First-principles data

According to ωB97M-V//ωB97X-D3(BJ), the fragmentation pathway [SF3Br]⁺ → SF3 + [Br]⁺ (gas phase) (remark: not checked against measurements) has a dissociation energy at 0 K of 3.83 eV.
According to ωB97M-V//ωB97X-D3(BJ), the gas-phase dissociation Sn(CH2Ph)Cl3⁺ → Sn(CH2Ph)Cl2 + Cl⁺ (remark: not checked against measurements) has a dissociation energy at 0 K of 8.08 eV.
At the ωB97M-V//ωB97X-D3(BJ) level, the gas-phase dissociation Ti(OiPr)4⁻ → Ti(OiPr)3⁻ + OiPr (remark: not checked against measurements) shows a dissociation energy at 0 K of 4.47 eV.
At the ωB97M-V//ωB97X-D3(BJ) level, the gas-phase dissociation ZrMeCl2⁻ → ZrMeCl + Cl⁻ (remark: not checked against measurements; a ground state's spin is unsure) shows a dissociation energy at 0 K of 2.91 eV.
At the ωB97M-V//ωB97X-D3(BJ) level, the gas-phase dissociation Nb(NMe2)5⁺ → Nb(NMe2)4 + NMe2⁺ (remark: not checked against measurements; a ground state's spin is unsure; the ion is taken intact, though it has a lower isomer) shows a dissociation energy at 0 K of 4.73 eV.
According to ωB97M-V//ωB97X-D3(BJ), the gas-phase dissociation SiCl3(NHMe)⁺ → SiCl2(NHMe) + Cl⁺ (remark: not checked against measurements) has a dissociation energy at 0 K of 8.66 eV.
At the ωB97M-V//ωB97X-D3(BJ) level, the fragmentation pathway [MoO2ClBr]⁺ → MoOClBr + [O]⁺ (gas phase) (remark: not checked against measurements) shows a dissociation energy at 0 K of 8.40 eV.
At the ωB97M-V//ωB97X-D3(BJ) level, the gas-phase dissociation HfCl2(NEtMe)⁺ (rearranged) → HfCl(NEtMe)⁺ (rearranged) + Cl (remark: not checked against measurements) shows a dissociation energy at 0 K of 4.97 eV.
At the ωB97M-V//ωB97X-D3(BJ) level, the gas-phase dissociation In(MeCp)Me2⁻ (rearranged) → InMe2⁻ + MeCp (remark: not checked against measurements) shows a dissociation energy at 0 K of 1.79 eV.
According to ωB97M-V//ωB97X-D3(BJ), loss of OH⁺ from gaseous Bi(OH)2⁺ to leave neutral Bi(OH) (remark: not checked against measurements) has a dissociation energy at 0 K of 8.17 eV.
According to ωB97M-V//ωB97X-D3(BJ), the gas-phase dissociation SbOCl3⁺ → SbOCl2⁺ (rearranged) + Cl (remark: not checked against measurements) has a dissociation energy at 0 K of 1.70 eV.
According to ωB97M-V//ωB97X-D3(BJ), the gas-phase dissociation InMe(dmae)⁻ → InMe + dmae⁻ (dmae: 2-dimethylaminoethoxo) (remark: not checked against measurements) has a dissociation energy at 0 K of 1.97 eV.
According to ωB97M-V//ωB97X-D3(BJ), the gas-phase dissociation TaCl4(NHtBu)⁺ → TaCl3(NHtBu) + Cl⁺ (remark: not checked against measurements; the ion is at best metastable) has a dissociation energy at 0 K of 7.95 eV.
According to ωB97M-V//ωB97X-D3(BJ), loss of PF3⁺ from gaseous Ni(PF3)4⁺ to leave neutral Ni(PF3)3 (remark: not checked against measurements; the double hybrid and the other functionals disagree) has a dissociation energy at 0 K of 4.55 eV.
At the ωB97M-V//ωB97X-D3(BJ) level, the gas-phase dissociation RhHF2⁺ → RhF2⁺ + H (remark: not checked against measurements) shows a dissociation energy at 0 K of 2.00 eV.
At the ωB97M-V//ωB97X-D3(BJ) level, the gas-phase dissociation Al(C5Me5)Me2⁺ → Al(C5Me5)Me + CH3⁺ (remark: not checked against measurements) shows a dissociation energy at 0 K of 6.16 eV.
At the ωB97M-V//ωB97X-D3(BJ) level, the gas-phase dissociation GaCl3(NCMe)⁻ (in loosely held pieces) → GaCl2(NCMe)⁻ (as loosely held pieces) + Cl (NCMe: acetonitrile) (remark: not checked against measurements) shows a dissociation energy at 0 K of 2.89 eV.
According to ωB97M-V//ωB97X-D3(BJ), the gas-phase dissociation GaH2(OtBu)⁺ → GaH2 + OtBu⁺ (rearranged) (remark: not checked against measurements) has a dissociation energy at 0 K of 0.91 eV.
According to ωB97M-V//ωB97X-D3(BJ), the FeBr(CO)2⁺ + CO dissociation channel of isolated FeBr(CO)3⁺ (remark: not checked against measurements; far from the other functionals) has a dissociation energy at 0 K of 0.80 eV.
At the ωB97M-V//ωB97X-D3(BJ) level, the gas-phase dissociation VO2Br⁻ → VO2 + Br⁻ (remark: not checked against measurements; unsure, as CCSD(T) disagrees) shows a dissociation energy at 0 K of 3.40 eV.
At the ωB97M-V//ωB97X-D3(BJ) level, the gas-phase dissociation SnMe3(NHMe)⁻ → SnMe2(NHMe) + CH3⁻ (remark: not checked against measurements; the ion is at best metastable) shows a dissociation energy at 0 K of 2.22 eV.
According to ωB97M-V//ωB97X-D3(BJ), the gas-phase dissociation 2-C5F8⁻ → CF3CCCF2⁻ + CF3 (parent molecule: octafluoro-2-pentyne) (remark: not checked against measurements) has a dissociation energy at 0 K of 2.42 eV.
At the ωB97M-V//ωB97X-D3(BJ) level, the gas-phase dissociation SiMe2(OEt)⁺ → SiMe(OEt)⁺ + CH3 (remark: not checked against measurements) shows a dissociation energy at 0 K of 4.16 eV.
According to ωB97M-V//ωB97X-D3(BJ), the gas-phase dissociation GeCl2(py)⁺ → GeCl(py)⁺ + Cl (py: pyridine) (remark: not checked against measurements) has a dissociation energy at 0 K of 1.79 eV.